Compound	Symmetry	System	Theory	Remark	Result
monoclinic CaAu$_2$GeS$_2$Se$_2$	C2	-	DFT (r2SCAN)	-	hole mass (harmonic mean over directions) 0.660 m_e
monoclinic GaAlB$_2$P$_4$	Cm	-	DFT (PBEsol)	-	hole mass (harmonic mean over directions) 0.292 m_e; shear modulus (Hill average) 79.95 GPa; Young's modulus (Hill average) 195.1 GPa; Poisson's ratio (Hill average) 0.220; Vickers hardness (empirical estimate) 12.07 GPa
trigonal PbGeTeO$_6$	P312	-	DFT (r2SCAN)	-	hole mass (harmonic mean over directions) 0.654 m_e
Sb2OSSe	C2/m	-	DFT (r2SCAN)	-	hole mass (harmonic mean over directions) 0.899 m_e
tetragonal ScSiGeTaO$_8$	I$\bar{4}$m2	-	mBJ	-	hole mass (harmonic mean over directions) 3.673 m_e
tetragonal In$_4$GaP$_5$	I$\bar{4}$	-	DFT (PBEsol)	-	hole mass (harmonic mean over directions) 0.137 m_e; shear modulus (Hill average) 35.50 GPa; Young's modulus (Hill average) 91.10 GPa; elastic constant C11 109.5 GPa; elastic constant C12 45.81 GPa
monoclinic Mg$_2$ZnN$_2$	C2/m	-	rev-vdW-DF2	doubtful	hole mass (harmonic mean over directions) 0.410 m_e
rhombohedral InSbO$_3$	R$\bar{3}$	freestanding sheet, 1 layer thick	rev-vdW-DF2	-	hole mass (harmonic mean over directions) 1.844 m_e
monoclinic Mg$_2$ZrO$_4$	C2/m	-	DFT (PBEsol)	-	hole mass (harmonic mean over directions) 0.907 m_e
Y2C3N6	C2/m	-	OFR2	doubtful	hole mass (harmonic mean over directions) 1.464 m_e
orthorhombic Sr$_2$ZnSbP	Ima2	-	AM05	-	hole mass (harmonic mean over directions) 0.307 m_e
tetragonal CsKS	P4/nmm	-	MVS	-	hole mass (harmonic mean over directions) 2.000 m_e
rhombohedral H$_6$SeSBr$_2$	R3m	-	DFT-LDA	doubtful: it relaxed to a cell whose proportions differ from the given one's by over 8%	hole mass (harmonic mean over directions) 0.643 m_e; shear modulus (Hill average) 10.04 GPa; Young's modulus (Hill average) 26.10 GPa; elastic constant C11 52.67 GPa; elastic constant C12 16.99 GPa; elastic constant C13 15.99 GPa
monoclinic Ba$_2$CPNBr$_2$	Cm	-	GLLB-SC	-	hole mass (harmonic mean over directions) 2.221 m_e
In$_2$Te$_5$(II)	-	freestanding sheet, 3-layer	r²SCAN+D3(BJ)	doubtful: the cells may differ in a second way, such as a distortion that only some of them made, so their differences needn't come from the stated change	hole mass (harmonic mean over directions) 0.518 m_e
rhombohedral TiSnPtS$_6$	R3	freestanding sheet, 2-layer	mTASK	-	hole mass (harmonic mean over directions) 0.569 m_e
monoclinic MoReS$_4$	Pm	freestanding sheet, 2-layer	rVV10	doubtful: the gap is so narrow that the bands may be inverted	hole mass (harmonic mean over directions) 0.906 m_e
monoclinic GaAlSSe$_2$	Cc	-	DFT (PBEsol)	-	hole mass (harmonic mean over directions) 0.487 m_e; shear modulus (Hill average) 21.71 GPa; Young's modulus (Hill average) 53.22 GPa; Poisson's ratio (Hill average) 0.226; longitudinal speed of sound in a polycrystal 3.890 km/s
tetragonal MgAl$_2$Se$_4$	I$\bar{4}$2m	-	DFT-LDA	doubtful	hole mass (harmonic mean over directions) 0.821 m_e
orthorhombic Cd$_3$HgSSe$_3$	Amm2	-	SCAN+rVV10	-	hole mass (harmonic mean over directions) 0.135 m_e; energy of mixing from Cd4SSe3 and Hg4SSe3 in the Amm2 structure 8.961 meV/atom
orthorhombic In$_2$S$_3$	Cmc2$_1$	freestanding sheet, 2-layer	r²SCAN+D3(BJ)	-	hole mass (harmonic mean over directions) 1.786 m_e
CaLaAsSe	R3m	-	DFT (r2SCAN)	-	hole mass (harmonic mean over directions) 0.681 m_e
rhombohedral MgCd$_2$HgTe$_4$	R3m	-	WC	-	hole mass (harmonic mean over directions) 0.120 m_e
triclinic As$_4$SO$_3$	P1	-	rVV10	doubtful: the gap is so narrow that the bands may be inverted	hole mass (harmonic mean over directions) 0.669 m_e